Formula  Space group  Theory  Result
TlV4O8  Cm, monoclinic  r2SCAN+U  electron effective mass 5.30 m0
C9H12OS5  P-1, triclinic  r2SCAN+rVV10  45 component of the elastic stiffness tensor in Voigt notation 2.5 GPa; 46 component of the elastic stiffness tensor in Voigt notation -0.4 GPa; 56 component of the elastic stiffness tensor in Voigt notation -1.6 GPa
TiMoGe4  C2/m, monoclinic  DFT (r2SCAN)  Bader volume averaged over Ti sites 10.4 Å³; Bader volume averaged over Mo sites 15.5 Å³; Bader volume averaged over Ge sites 16.7 Å³
K2Cu2PdBr6  C2/m, monoclinic  r2SCAN+rVV10  V/N 27.3 A^3/atom
NiFe3Cr2(PO4)6  P1  hybrid DFT (HSE06)  calculated band gap 1.53 eV
ZnCoO(PO4)  P-1, triclinic  r2SCAN+U  NN P–O separation 1.52 Å; NN Co–O separation 1.82 Å; NN Zn–O separation 1.93 Å
Ge2Te2S  Cmc21  r2SCAN+rVV10  main component Vzz of the EFG tensor at S -5.13 ×10²¹ V/m²; EFG asymmetry parameter η at the S site 0.55; S quadrupolar coupling magnitude 8.61 MHz; highest S NQR frequency 4.51 MHz
Tl3WF6  C2/m, monoclinic  r2SCAN+U  effective mass of electrons at an angle of 2° to the normal of the (100) plane 0.49 m0; me*[010] 0.58 m0; electron m* at 2° relative to the c axis 0.80 m0
PrTeCl  P4/nmm, tetragonal  r2SCAN+rVV10  conduction-band effective mass parallel to the ab plane 0.30 m0; electron effective mass along the c axis 0.82 m0
Ti10Ga6C  P-31m, trigonal  DFT (r2SCAN)  shear modulus G 87.3 GPa; E-modulus 214 GPa; Poisson coefficient 0.23; ρ 5.71 g/cm³; inverse volume compressibility 130 GPa; universal anisotropy index (5G_V/GR + KV/KR − 6) 0.16
CaCu3Cr2Sb2O12  Pn-3, cubic  hybrid DFT (HSE06)  max abs(m) in Cr atomic spheres 2.45 μ_B; max abs(m) in Cu atomic spheres 0.73 μ_B
Na2Ti4O9  C2/m, monoclinic  DFT (r2SCAN)  hole effective mass at 20 degrees from the direction perpendicular to the ab plane 21 m0; effective mass of holes at 20° to the a-axis 29 m0; effective mass of holes in the b direction 46 m0
CaZn2Ti8O19  P1  DFT (r2SCAN)  hole mass 8° off the (010) normal 11 m0; effective mass of holes at an angle of 8° to [101] 15 m0; effective mass of holes at an angle of 2° to [10−1] 40 m0
Mg8IrAg2  C2/m  DFT (r2SCAN)  CIELAB lightness 85; a* coordinate in CIELAB color space -3; CIE 1976 b* coordinate -1; chroma (C*ab) 4
SrSn2Te3  P-3m1, trigonal  hybrid DFT (HSE06)  calculated minimum direct band gap 1.03 eV; bandgap calculated with spin–orbit coupling (SOC) 0.84 eV; calculated Eg^dir (with SOC) 0.84 eV
FePd3  Imm2, orthorhombic  DFT (r2SCAN)  interband contribution to ε2 at 3 eV 13; interband contribution to ε2 at 5 eV 5.6